Calculated properties

With r²SCAN+rVV10, we obtain for an isolated slab with 6 metal-atom layers built from bulk P42/nmc HfO2 in the (101) orientation (indexed on a 3.6 × 3.6 × 5.2 Å cell, bare, doped with 1 Nb for Hf and 1 N for O per 45 Å² cell, dopants in the outermost cation layer) (remark: not checked against measurements; the doped film is only metastable) a d_min(Nb–N) of 1.94 Å and a mean per-bond change in bond vector at large distances from the dopants of 0.01 Å.